| compound | symmetry | system | theory | remark | substitution energy E_sub [eV] |
|---|---|---|---|---|---|
| As2Se3 | C2/m | Na at the As position (NaAs) (6-fold site), 1 in 12 | MS2 | doubtful: it includes the strain energy of another functional's geometry | -0.5 |
| GaS | R-3m | Co at the Ga position (CoGa), 1 in 14 | rVV10 | - | 1.6 |
| Nb5Cu4Si4 | I4/m | Pb substituting for Si, 1 in 12 | vdW-DF-C09 | doubtful: it includes the strain energy of another functional's geometry | 3.5 |
| MnGa | R-3m | Fe at the Mn position (FeMn) (site 1 of 3), 1 in 13 | MACE-MPA-0 (machine-learned potential) | - | 0.0 |
| Au2Pd3Sn2 | C2/m | Ga at the Au position (GaAu), 1 in 8 | PET-OMat-S (machine-learned potential) | - | -0.3 |
| Sc5Ge2Te2 | Cmce | Sn at the Ge position (SnGe), 1 in 8 | r2SCAN meta-GGA | - | 0.7 |
| Sn2Si6C7Ge | Cm | B at the C position (BC) (site 2 of 7), 1 in 14 | r²SCAN+SOC | doubtful: it includes the strain energy of another functional's geometry | 0.0 |
| Cd2Zn2STe3 | Pm | Al at the Zn position (AlZn) (next to 4 Te), 1 in 8 | DFT-LDA | doubtful: it includes the strain energy of another functional's geometry | 0.8 |
| Zn2GeO4 | I4_1/amd | Bi at the Ge position (BiGe), 1 in 4 | WC | doubtful: it includes the strain energy of another functional's geometry | 2.8 |
| Pt2Ge | P31m | Co at the Ge position (CoGe) (site 1 of 2), 1 in 9 | DFT (PBEsol) | doubtful | 1.9 |
| Sn3PtS5Se3 | Pm | N at the S position (NS) (site 1 of 5), 1 in 10 | rVV10 | - | 2.9 |
| ScCu3Ga2 | P6_3/mmc | Hf at the Sc position (HfSc), 1 in 6 | r²SCAN+rVV10 | doubtful: it includes the strain energy of another functional's geometry | 0.3 |
| mitrofanovite Pt3Te4 | R-3m | Ir at the Pt position (IrPt) (next to 3 Pt and 3 Te), 1 in 12 | HSE06 hybrid DFT | - | 0.8 |
| orthorhombic SrCuO2 | - | Na at the Sr position (NaSr), 1 in 8 | N12 | doubtful: it includes the strain energy of another functional's geometry | 2.9 |
| A15 V3Au | - | Y at the Au position (Y(Au)), 1 in 8 | PET-OMAD-S (machine-learned potential) | - | 3.0 |
| Ti3Sn | Pm-3m | Sb at the Sn position (SbSn), 1 in 8 | DFT-LDA | doubtful: it includes the strain energy of another functional's geometry | -0.3 |
| AsP3 | R3m | Si at the As position (SiAs), 1 in 16 | HSE06+D3(BJ) | doubtful: it includes the strain energy of another functional's geometry | -0.2 |
| Zr2VCN2 | P3m1 | Fe substituting for V, 1 in 4 | MACE-MPA-0 (machine-learned potential) | - | 1.9 |
| MgHfZn11 | P-1 | Cd substituting for Zn (site 5 of 7), 1 in 22 | HSE06 hybrid DFT | - | 0.4 |
| InAt3 | C2/m | Mg at the In position (MgIn), 1 in 8 | PET-MAD-S 1.6 (machine-learned potential) | doubtful: it includes the strain energy of another functional's geometry | -1.1 |
| AgCu2 | Cm | Fe at the Cu position (FeCu) (site 3 of 6), 1 in 24 | r2SCAN meta-GGA | - | 0.8 |
| D03 Fe3Ga | Fm-3m | Cr substituting for Fe (next to 8 Fe), 1 in 24 | r2SCAN meta-GGA | - | 1.1 |
| θ-TaN | P-6m2 | Rh at the Ta position (RhTa), 1 in 18 | DFT (PBEsol) | - | 3.7 |
| Mg5Sb | Cmmm | Li at the Mg position (LiMg) (site 2 of 3), 1 in 30 | MACE-MPA-0 (machine-learned potential) | - | -0.4 |